[r²SCAN] zirconium carbide (ZrC) in Fm-3m, #225, W in solid solution, rich limits set by the pure elements or spontaneous vacancies, ignoring other compounds (remark: this method missed its lab check; this route is in doubt): equilibrium activation energy of diffusion by Zr vacancies, from its most stable site (Zr-rich) = 12.54 eV, equilibrium activation energy of diffusion by Zr vacancies, from its most stable site (C-rich) = 11.39 eV
[rev-vdW-DF2] solid Pb(C9H16NS2)2 (C9H16NS2 has SMILES CCN(C(=S)[S-])C1CCCCC1), molecular crystal, space group P-1, 2 formula units per primitive cell (remark: this method missed its lab check on differences between like compounds; this functional's sublimation energies depend on the pseudopotentials): static sublimation energy (no vibrations) = 200.3 kJ/mol, sublimation enthalpy at 298 K = 198.0 kJ/mol, energy to separate the crystal into unrelaxed molecules = 219.7 kJ/mol, energy change of a free molecule on relaxing from its shape in the crystal = -19.4 kJ/mol